Computed values

Formula & System & Theory & Remark & E_TS − E_IS, with the adsorbed reactant as initial state [eV] \\
\hline
the reaction Ru(cyclo[C(CHCH3)CHCHCHCH])(dmpd)* → Ru(dmpd)* + cyclo[C(CHCH3)CHCHCHCH]* on Ru(0001) & dmpd: 2,4-dimethylpentadienyl & rev-vdW-DF2 & this method missed its lab check; an adsorbate's ring lies on the surface, and has nearly left its metal & 0.66 \\